Task: estimate the DD-r2SCAN result for a complex of hafnium-site tantalum and hafnium-site barium in monoclinic hafnium(IV) oxide (space group P2<sub>1</sub>/c, no. 14) (spin magnetic moments of 0 and 1 μB in charge states +1 and 0, respectively) (remark: one charge is never the lowest (negative U)).
Answer: ε(+/0) − E<sub>v</sub> 1.77 eV and E<sub>c</sub> − ε(+/0) 4.81 eV

Task: estimate the r2SCAN+rVV10 result for the band of the torsion of OH bonded to Si (the lower in wavenumber of 2 such; one mode per cell) at the reacting site after the step O-H* + SiMe3(OEt) → O-SiMe2(OEt)* + CH4 on a-SiO<sub>2</sub> terminated by OH at an areal density of 4.1 nm⁻² (supercell cross-section 1.5 nm²) (remark: not checked against measurements; one small patch, and a learned potential made the glass; the product may have lower forms).
Answer: absolute IR intensity A per cell (E-field perpendicular to the surface) 20 km/mol

Q: What does r2SCAN ΔSCF on r2SCAN+rVV10 geometries give for a C atom (in C4H13HfN2O; bonded to 3 H and N; one of 4 alike) of the adsorbed product of the step O-Hf(NMe2)3* + H2O → O-Hf(NMe2)2(OH)* + HNMe2 (earlier: Hf(NMe2)4 binds at O-H and loses NMe2 as HNMe2) on surface-hydroxylated m-ZrO<sub>2</sub>(001) (7.5 OH_br/nm²) (coverage = 0.93/nm2) (remark: not checked against measurements; the product may have lower forms)?
A: The core-level C 1s binding-energy shift relative to C bonded to 3 H and N in gaseous Hf(NMe2)4, a mean over 8 such atoms is -0.46 eV, the initial-state part of the C 1s shift relative to C bonded to 3 H and N in gaseous Hf(NMe2)4, a mean over 8 such atoms is 0.39 eV and the final-state part of the C 1s binding-energy shift vs. the mean of 8 C atoms bonded to 3 H and N in gas-phase Hf(NMe2)4 is -0.85 eV.

Task: estimate the HISS result for oxygen-site fluorine in α-quartz germanium(IV) oxide (spin magnetic moments of 0 and 1 μB in charge states +1 and 0, respectively) (remark: one charge is never the lowest (negative U)).
Answer: ΔQ (+1/0) 6.68 amu^½ Å and maximum displacement of any atom between the q = +1 and q = 0 geometries 0.78 angstrom

Task: estimate the detailed balance with unit sticking on RPBE//rev-vdW-DF2 result for Al(CH3)ClF adsorbed on Al-terminated D023-ZrAl3(110) (remark: the same calculation in rev-vdW-DF2 missed its lab check on binding energies).
Answer: log10 of the desorption rate constant in s⁻¹ at 200 °C 4.7, log10 of the desorption rate constant in s⁻¹ at 300 °C 6.8 and log10 of the desorption rate constant in s⁻¹ at 400 °C 8.4

Task: estimate the PBEsol ΔSCF on r2SCAN+rVV10 geometries result for an N atom (in C4H12NSi; bonded to 2 C and Si) of the adsorbed product of the step SiH2(NEt2)2 → SiH2(NEt2)* + NEt2* on p(2×2) asymmetric-dimer reconstruction of clean Ge(100) (coverage = 0.78/nm2) (remark: its lab check passed, but had no case like this; the product may have lower forms).
Answer: binding energy E<sub>b</sub> of the nitrogen 1s level with respect to the vacuum level of the surface without adsorbates (calibrated to one measured line) 402.94 eV

Q: What does rev-vdW-DF2 give for the band of the Si-H stretch of SiH bonded to three Si (the lower in wavenumber of 2 such; 3 modes per cell) at the reacting site after the step Si-H* + Hf(MeCp)2Me(OMe) → Si-Hf(MeCp)2(OMe)* + CH4 on H/Si(100)-(2×1) at 1 ML coverage (one H on each dimerized Si) (supercell cross-section 1.2 nm²) (remark: not checked against measurements; the product may have lower forms)?
A: The absolute IR intensity A per cell (E-field perpendicular to the surface) is 37 km/mol.

Q: What does r2SCAN on HSE06 geometries give for a complex of aluminum-site zinc and aluminum-site calcium in w-aluminium nitride (charge -1, spin 1/2, about Cs symmetry, nucleus: N with 4 Al at 1.86 to 1.91 Å, 2.79 Å from the atom with the most spin, mean of 2 alike)?
A: The N↑ − N↓ in the atom's Voronoi cell is 0.041 electrons.

Task: estimate the HSE06//r2SCAN+rVV10 result for an isolated Cr adatom on the bare InP(110) surface (remark: the same calculation in r2SCAN+rVV10 missed its lab check on barriers; the adatom is metastable, as it's lower once it enters or rearranges the surface; it may sink or react before it hops; it lies within the top layers, so is no ordinary adatom).
Answer: minimum activation energy for surface diffusion by hopping 0.314 eV

Q: What does r2SCAN+rVV10//rev-vdW-DF2 give for SiH(CH3)3 adsorbed on Ir(111) precovered with 7.8 Si per nm² (1.03 nm² cell) (remark: the same calculation in rev-vdW-DF2 missed its lab check on clean surfaces)?
A: The binding energy to the surface (negative if bound) is -0.43 eV.

Task: estimate the LAK on r2SCAN geometries result for an In atom (neighbours O at 2.05, 2.06, 2.15, 2.18 and 2.28 Å; nearest metal Ga at 2.86 Å; 2.43 Å from the defect) at an O vacancy (charge +2; the missing O was bonded to 4 In; nearest metals In at 2.3 Å, In at 2.4 Å, In at 2.6 Å, In at 2.7 Å and Ga at 3.3 Å) in amorphous In-Ga-Zn oxide (In:Ga:Zn = 3:2:1) (remark: such values missed their lab check, which had only other elements; a learned potential made the glass; the structure isn't a minimum in HSE06).
Answer: QCC C_Q for In-115 260 MHz and EFG tensor asymmetry 0.74

Task: estimate the HSE06 on r2SCAN geometries result for an H atom (neighbours Ga at 1.55 Å (which has 3 O); nearest O at 2.68 and 2.72 Å) at interstitial H (charge -1; as H on metal; nearest metals Ga at 1.6 Å, Ga at 3.3 Å, Ga at 3.4 Å, Ga at 3.5 Å and Ga at 3.5 Å) in Ga-Zn-O in the amorphous phase (Ga:Zn at. ratio 2:1) (remark: such values missed their lab check, which had only other elements; a learned potential made the glass; usually not the lowest form at this charge).
Answer: ²H NMR quadrupolar coupling parameter C_Q 0.076 MHz and EFG tensor asymmetry 0.01

Task: estimate the r2SCAN+rVV10 result for a shorted capacitor of polar (Pca21) Hf0.5Zr0.5O2 (111) between Rh(111) electrodes (6 cation planes thick, ordered alloy, fcc Rh strained to fit the film, abrupt single-domain model, polarization counted from cubic fluorite, with 1/2 O removed and 1/2 F added for each outermost cation at its top interface, polarized toward the top interface, planes counted from the interface that the polarization points away from) (remark: not checked against measurements).
Answer: polar cation–anion offset (out of plane, cation plane no. 1) 0.14 angstrom, polar cation–anion offset (out of plane, cation plane no. 2) 0.18 angstrom, polar cation–anion offset (out of plane, cation plane no. 3) 0.17 angstrom, polar cation–anion offset (out of plane, cation plane no. 4) 0.17 angstrom and polar cation–anion offset (out of plane, cation plane no. 5) 0.17 angstrom

Task: estimate the r2SCAN+rVV10//rev-vdW-DF2 result for CHOH adsorbed on Ru(10-15) precovered with 0.6 cymene per nm² (1.69 nm² cell, cymene: p-cymene) (remark: the same calculation in rev-vdW-DF2 missed its lab check on clean surfaces; the search may have missed a lower arrangement of the layer; the clean surface's cell may differ in width).
Answer: change in adsorption energy relative to the clean surface (positive = weaker binding) -0.01 eV

Q: What does r2SCAN on HSE06 geometries give for a complex of silicon-site magnesium and silicon-site aluminum in 4H-carborundum (4H polytype, charge 0, spin 3/2, on the hexagonal site of Si and the quasi-cubic site of Si, about Cs symmetry, nucleus: C with 3 Si at 1.85 Å and 1 Al at 1.99 Å, 3.03 Å from the atom with the most spin) (remark: in a test radical the isotropic part was over 25% off the all-electron value)?
A: The isotropic ¹³C hyperfine coupling constant is 6.92 MHz and the dipolar ¹³C hyperfine coupling constant T (A∥ = a<sub>iso</sub> + 2T) is 2.67 MHz.

Task: estimate the DD-RSH-CAM result for selenium-site arsenic in orthorhombic diantimony triselenide (Wyckoff position 4c, coordinated by 5 Sb at an average distance of 3.00 Å) (remark: an unsure finite-size correction; this method missed its lab check).
Answer: ε(5+/−) − E<sub>v</sub> 0.44 eV and E<sub>c</sub> − ε(5+/−) 0.94 eV

Q: What does r2SCAN+rVV10 give for (Ca, Sn) co-doped layered hexagonal GaN with 16.7% Ca and 16.7% Sn on the cation sites, layers held flat (fully relaxed, single Ga<sub>32</sub>Ca<sub>8</sub>Sn<sub>8</sub>N<sub>48</sub> SQS)?
A: The cell volume normalized per cation site is 24.79 Å^3 and the c/a axial ratio is 1.348.